First-principles data

According to r2SCAN, a (110)-oriented surface of tetragonal InNb3 [P4/mmm] (4.8 Å film) has a mean nearest-neighbour distance of 2.726 Å, a film thickness (nucleus to nucleus) of 3.509 Å and a shortest interatomic distance of 2.621 Å.
According to SevenNet-l3i5+D3(BJ) (machine-learned potential), Sc2Se3 [R-3c] has a bulk modulus of 73 GPa.
At the HSE06 level, a (100)-oriented surface of tetragonal Pt2Rh5 [I4/mmm] (6.7 Å film) shows a work function of 4.76 eV.
According to PET-MAD-S 1.6 (machine-learned potential), a bromine dopant on a selenium site (site 6 of 6) in trigonal PtZrHfSe6 [P3m1] (1 in 24) (remark: doubtful: it includes the strain energy of another functional's geometry) has a substitutional energy of 0.38 eV.
According to rVV10, SrH2S2 [P-3m1] has a V/N of 21.6 Å³/atom.
At the MACE-MPA-0 (machine-learned potential) level, a neutral germanium self-interstitial in trigonal Zn2MgSrGe2 [P-3m1] (24-atom cell, from the pure elements) shows a formation energy of 1.97 eV.
According to PBEsol+DMFT, TiMnO4 [P21/c] has a largest long-lived d-shell local moment in the paramagnetic state of 2.916 μB and a maximum short-time (τ = 0) d-shell moment of 3.122 μB.
According to PBEsol+DMFT, Cr substituting for Y in YVO4 [I41/amd] (1 in 8) has a largest long-lived d-shell local moment in the paramagnetic state of 2.942 μB and a maximum short-time (τ = 0) d-shell moment of 3.083 μB.
At the PBEsol level, a neutral O interstitial in Ga6N5As [Cm] (24-atom cell) shows a N(E) within ~0.4 eV of E_F of 0.036 states/eV per atom.
According to PBEsol+SOC, a cobalt dopant on an iron site (site 1 of 2) in hexagonal Fe2Yb [P63/mmc] (12.5% Co) (remark: 4f moments left out) has a N(E) within ~0.4 eV of E_F of 1.196 states/eV per atom, a total magnetic moment per cell of 13.35 μB, a maximum site-projected spin moment of 1.855 μB and a highest atom-resolved orbital moment m_L in absolute value of 0.074 μB.
According to r2SCAN+rVV10, As substituting for Ge in Co4Ga3Ge [R3] (1 in 4) has a N(E) within ~0.4 eV of E_F of 0.608 states/eV per atom, a near-E_F spin polarization of -52.27 %, a total magnetic moment per cell of 12.01 μB and a maximum site-projected spin moment of 1.003 μB.
According to OFR2, cubic Sr2P [Fd-3m] has a N(E) within ~0.4 eV of E_F of 0.463 states/eV per atom.